[HSE06] interstitial oxygen near the SiO2-on-Si0.5Ge0.5(001) interface, Si0.5Ge0.5 strained to Si, 1.7 Å into Si0.5Ge0.5 from interface 1, Si coordination 2 (charge 0) and 3 (charge -2) (remark: one site in one model; a metastable level; its depth differs with its charge; this method missed its lab check): thermodynamic charge-state transition energy (-1/-2) from the valence band top of Si0.5Ge0.5 = 0.50 eV, depth of the (-1/-2) level below the Si0.5Ge0.5 conduction band minimum = 0.23 eV, (-1/-2) charge transition level above the a-SiO2 VBM = 4.49 eV, trap depth below the conduction band of amorphous SiO2, -1/-2 transition = 2.98 eV